Computed values

reaction Ir(acac)(CO)* → Ir(acac)* + CO* on Al/Ir-terminated IrAl(110), acac: acetylacetonate; RPBE//rev-vdW-DF2 (remark: this method puts whole depositions too far uphill); reaction energy at infinite separation of the adsorbed species: 0.03 eV
Sr-for-Hf substitution at the (010)-plane 180° ferroelectric domain wall in o-phase (Pca2_1) HfO<sub>2</sub>, locally Pbca boundary, tetragonal motif reversed, polar layers not offset, defect with charge -2 at (0, 0, 0) in the paraelectric parent cell, 53 Å² of boundary per defect; r²SCAN+rVV10 (remark: not checked against measurements; uncorrected for its images' field, which can attract the wall); energy of attraction between the defect and the domain wall (negative if they repel): 0.105 eV; energy difference between the two domains (absolute value): 0.000 eV
W(CO)(PH<sub>3</sub>) → W(CO) + PH<sub>3</sub> (gas phase); CCSD(T)//ωB97X-D3(BJ) (remark: not checked against measurements; a ground state's spin is unsure); 0 K bond dissociation energy: 1.45 eV
MgPd<sub>5</sub>P (magnesium palladium phosphide) (space group P4/mmm, No. 123); PBEsol + Boltzmann transport (remark: the same calculation in r2SCAN missed its lab check); electron mean free path λ along a at 295 K, from the ρλ product and the phonon-limited resistivity: 15.5 nm; c-axis electron mean free path at 295 K, ρλ/ρ<sub>ph</sub>: 15.0 nm; a-axis electron mean free path at 295 K (current-weighted average): 18.2 nm; electron mean free path along [001], weighted by contribution to the current, at 295 K: 16.5 nm
hydroxylated monoclinic HfO2(-111), with 2.3 terminal OH and 2.3 bridging OH per nm², band of the O-H stretch of hydrogen-bonded OH bonded to two Hf (the lower in wavenumber of 2 such; one mode per cell) at the reacting site after the step O-H* + WF6 → O-WF5* + HF, 1.3 nm² cell; rev-vdW-DF2 (remark: not checked against measurements; the product may have lower forms); IR intensity per cell from the dynamic dipole normal to the surface: 24 km/mol
In<sub>2</sub>O<sub>3</sub> with an amorphous structure, O atom (of a hydroxyl; neighbours In at 2.18 Å (which has 6 O), In at 2.23 Å (5 O), In at 2.36 Å (6 O); H at 0.984 Å; 0.98 Å from the defect) at interstitial H (charge +1; as a hydroxyl; nearest metals In at 2.5 Å, In at 2.6 Å, In at 2.9 Å, In at 3.1 Å and In at 3.3 Å); r²SCAN ΔSCF (remark: a learned potential made the glass; the structure isn't a minimum in HSE06; without the cell's charged background, about 0.2 eV higher per unit of positive charge); O 1s XPS binding energy shift vs. the mean over O atoms in the defect-free film: 2.08 eV
clean TiN(100), reaction RuO4 → RuO3* + O* at a full inhibitor layer of N,N-dimethylaniline (bound by PhNMe2 → C8H10N* + ½ H2; 2.2 per nm²), less one molecule per cell,, supercell area of 1.78 nm²; rev-vdW-DF2//r²SCAN+rVV10 (remark: not checked against measurements; from a constrained structure, not a true saddle; its electronic state is in doubt); transition-state level, with the zero of energy at the separated reactants: -7.18 eV; ΔE‡ shift of the TS level by the inhibitor (inhibited − uninhibited, best site on each): -1.56 eV
cubic scandia, P<sub>i</sub> center; DD-RSH-CAM (remark: a lower state may be missing; the guest may have taken a host atom's site; the host's gap may be too wide; this method missed its lab check); transition level ε(-1/-3) measured from the VBM: 5.51 eV; transition level ε(-1/-3) measured down from the CBM: 1.76 eV
the reaction Mo(N(CH3)2)(NH)* → Mo(HN(CH3)2)N* on Mo/N-terminated β-Mo2N(001); harmonic transition-state theory on RPBE//rev-vdW-DF2; log10 k<sub>fwd</sub> (s⁻¹) at 200 °C: -2.5; log10 k<sub>fwd</sub> (s⁻¹) at 300 °C: 0.4; log10 k<sub>fwd</sub> (s⁻¹) at 400 °C: 2.5
diamond cubic silicon (space group Fd-3m, No. 227), Rh<sub>Si</sub> center, +1 charge state, 1 × 10²⁰ defects per cm³, excluding phonon scattering by free carriers; r²SCAN + T-matrix and Boltzmann transport (remark: this method missed its lab check on dopants that give free carriers); lattice thermal conductivity reduction at 300 K: 54 %; excess thermal resistivity at 300 K: 7.0 m K/kW
MgO:Be (rock salt, 1 Be_Mg in 16 f.u.), (111) film clamped to the lattice of VN, space group Cm, pseudocubic axes a ≤ b ≤ c; PBEsol (remark: the same calculation in r2SCAN+rVV10 missed its lab check; r2SCAN+rVV10 missed a lab check of how strain shifts anatase's soft mode); soft-mode frequency along the a axis: 471 1/cm; b-axis soft-mode frequency: 471 1/cm; soft-mode frequency along the c axis: 380 1/cm; soft-mode dielectric strength normalised to the sum over all polar phonons (E ∥ a): 0.16; soft-mode fraction of the ionic dielectric constant along b: 0.16; relative contribution of the soft mode to the lattice dielectric constant along c: 0.11
Si–O bond cleavage in Si(OH)<sub>3</sub>-OSi(OH)<sub>3</sub> (a cluster model of SiO<sub>2</sub>) by HF<sub>2</sub>⁻ in aqueous solution, 1 further explicit water, etchant at 1 mol/L, associative path; r²SCAN-D4/SMD//B3LYP-D4 (remark: this method missed its lab check; with so few waters the separated reactants lie too high, so the etchant seems too reactive); ΔG<sub>RC</sub> relative to isolated reactants (T = 25 °C): -19.4 kJ mol⁻¹; free energy of the Si–F bond-forming transition state TS1 relative to the isolated reactants at 25 °C: 23.2 kJ mol⁻¹; Gibbs free energy of the intermediate (adduct) relative to the separated reactants at 25 °C: 5.2 kJ mol⁻¹; relative Gibbs energy of TS2 (Si-O cleavage and H transfer, 25 °C, separated reactants = 0): 18.1 kJ mol⁻¹; ΔG<sub>PC</sub> relative to isolated reactants (T = 25 °C): -15.1 kJ mol⁻¹
beta-gallium(III) oxide (space group C2/m, No. 12), Va<sub>O</sub> center, charge +1, spin 1/2, on the O site with 3 Ga at a mean 1.91 Å, about Cs symmetry, nucleus: O with 3 Ga at 1.83 to 1.96 Å, 3.23 Å from the atom with the most spin, mean of 2 alike; HSE06 (remark: this charge is never the stable one); smallest-magnitude principal value of the ¹⁷O hyperfine tensor: -10.5 MHz; intermediate-magnitude principal value of the ¹⁷O hyperfine tensor: -10.6 MHz; principal component of A(¹⁷O) with the largest absolute value: -16.1 MHz; A<sub>iso</sub>^core(¹⁷O): 1.19 MHz
monolayer h-BN, etch step ClF3(g) → ClF2 (near the surface, with no covalent bond to it) + F (on 1 B), where the ClF2 is held as an anion (ClF3 breaking its Cl-F bond), in-plane cell area of 1.35 nm²; r²SCAN+rVV10 (remark: charges from the smooth valence density); q<sub>Bader</sub>(TS) summed over the atoms from the gas: -0.65 e; overall Bader (AIM) charge on the atoms of gas-phase origin with the products adsorbed on the surface: -1.27 e
amorphous Al2O3 with 7.2 OH per nm², bis(ethylbenzene)molybdenum adsorbed on a full inhibitor layer of acetylacetone (enol) (bound by Hacac + OH* → C5H7O2* + H2O; 3.6 per nm²), less one molecule per cell,, 1.11 nm² cell; transition-state theory on r²SCAN+rVV10 (remark: not checked against measurements; crowded by its periodic images; one patch of a glass that a learned potential made; the slab has a lower form; with estimated vibrations); Arrhenius activation energy for molecular desorption (250 °C): 0.66 eV; log10(ν<sub>des</sub> / s⁻¹) for desorption of the intact molecule at 250 °C: 18.4; decadic logarithm of the molecular desorption rate constant in s⁻¹ at 150 °C: 10.6; decadic logarithm of the molecular desorption rate constant in s⁻¹ at 250 °C: 12.1; decadic logarithm of the molecular desorption rate constant in s⁻¹ at 350 °C: 13.1
2H-MoSe2 (space group P63/mmc), C on Mo's site; DD-RSH-CAM (remark: a charge may not be stable); 300 K emission peak width (FWHM) for capture of a CBM electron by the 0 charge state: 0.23 eV